formula; system; functional; remark; absolute IR intensity A per cell (E-field perpendicular to the surface) [km/mol]
hydroxylated α-cristobalite SiO2(101) (single silanols, 4.9 OH/nm²); "band of the rock of CH3 bonded to N (mixed with the antisymmetric deformation of CH3 bonded to N; Si-N stretch of N bonded to two C and Si; the highest in wavenumber of 4 such; one mode per cell) at the reacting site after the step O-H* + SiMe2(NMe2)2 → O-SiMe(NMe2)2* + CH4, cell area 1.6 nm²"; rev-vdW-DF2; "not checked against measurements; the product may have lower forms"; 16